{"formula": "AcCoC2", "sg": "P4_1", "xc": "DFT-r2SCAN", "K0 [GPa]": 140}
{"formula": "LuCuZn2Te4", "sg": "R3m", "xc": "r2SCAN+rVV10", "enthalpy of formation [eV per atom]": -0.7}
{"formula": "Rb4NaLu3Ta2O12", "sg": "C2", "xc": "r2SCANh", "remark": "without LO-TO splitting", "highest phonon wavenumber at q = 0 (without LO–TO splitting) [cm⁻¹]": 720}
{"formula": "Cd4Te3I2", "sg": "I-4m2", "xc": "rev-vdW-DF2", "mean atomic volume [Å³/atom]": 37}